K2CdZrSe4 [P2/m] / r2SCAN+rVV10 / shortest Zr–Se distance: 2.72 Å / shortest Cd–Se distance: 2.78 Å / shortest K–Se distance: 3.15 Å
La2Pt3As [Fmmm] / r²SCAN / shortest Pt–As distance: 2.48 Å / shortest La–Pt distance: 3.23 Å
GaTeSe2 [P1] / r2SCAN+rVV10 / shortest Ga–Se distance: 2.39 Å / shortest Ga–Te distance: 2.60 Å / shortest Te–Se distance: 2.71 Å
Hf2Zr13 [P-1] / r²SCAN / shortest Hf–Zr distance: 2.90 Å / NN Zr–Zr separation: 2.90 Å
Pd4ScZn5 [P4/mmm] / r²SCAN / shortest Pd–Zn distance: 2.60 Å / shortest Sc–Zn distance: 2.87 Å
AgAu2Cu [I4/mmm] / r²SCAN / shortest Ag–Au distance: 2.82 Å / shortest Cu–Au distance: 2.82 Å
TiFeIrGe [F-43m] / r²SCAN / shortest Fe–Ge distance: 2.61 Å / shortest Ti–Fe distance: 2.61 Å / shortest Ti–Ir distance: 2.61 Å
Mn9Si4Y [I4/mcm] / r²SCAN / shortest Mn–Si distance: 2.37 Å / NN Mn–Mn separation: 2.39 Å / shortest Y–Mn distance: 3.28 Å
FeRuP4 [P2/m] / r²SCAN / NN P–P separation: 2.23 Å / shortest Fe–P distance: 2.25 Å / shortest Ru–P distance: 2.35 Å
SrLa3O4Se3 [Amm2] / r²SCAN / shortest La–O distance: 2.27 Å / shortest Sr–O distance: 2.45 Å / NN Se–Se separation: 2.69 Å
O16Pu3SrV4 [P-4m2] / r2SCAN+U / shortest V–O distance: 1.69 Å / shortest Pu–O distance: 2.36 Å / shortest Sr–O distance: 2.45 Å
Ni3O14P4 [P-1] / r2SCAN+U+rVV10 / shortest P–O distance: 1.50 Å / shortest Ni–O distance: 1.92 Å
InSb3Ti2 [P-4m2] / r²SCAN / shortest In–Sb distance: 2.81 Å / shortest Ti–Sb distance: 2.93 Å
F6PdSrZn [P312] / r²SCAN / shortest Zn–F distance: 2.04 Å / shortest Pd–F distance: 2.18 Å / shortest Sr–F distance: 2.44 Å
B2BeLi2O5 [C2/c] / r²SCAN / shortest B–O distance: 1.35 Å / shortest Be–O distance: 1.64 Å / shortest Li–O distance: 1.93 Å
Tl2PbPuS4 [P2/m] / r2SCAN+rVV10 / shortest Pu–S distance: 2.66 Å / shortest Pb–S distance: 2.93 Å / shortest Tl–S distance: 3.12 Å
NZr2 [P-3m1] / r²SCAN / shortest Zr–N distance: 2.28 Å
Ag3(AsF6)Br2 [C2/m] / r²SCAN / shortest As–F distance: 1.74 Å / shortest Ag–Br distance: 2.59 Å
Sr2Cu2CmRuO9 [P3m1] / r²SCAN / shortest Cu–O distance: 1.91 Å / shortest Ru–O distance: 1.91 Å / nearest-neighbour distance d(Cm–O): 2.53 Å / shortest Sr–O distance: 2.66 Å
Ag3Na2RbSb2 [R-3m] / r2SCAN+rVV10 / shortest Ag–Sb distance: 2.72 Å / shortest Na–Sb distance: 3.36 Å / shortest Rb–Sb distance: 3.71 Å
CaF6Pd [P-31c] / r²SCAN / shortest Pd–F distance: 1.91 Å / shortest Ca–F distance: 2.27 Å
NaIn2AlF6 [Fm-3m] / r²SCAN / shortest Al–F distance: 1.82 Å / shortest Na–F distance: 2.33 Å / shortest In–F distance: 2.95 Å
Sr2YInS5 [Cmc21] / r²SCAN / shortest In–S distance: 2.40 Å / shortest Y–S distance: 2.68 Å / shortest Sr–S distance: 2.98 Å
OP6Sr12 [R-3] / r2SCAN+rVV10 / shortest Sr–O distance: 2.67 Å / shortest Sr–P distance: 2.98 Å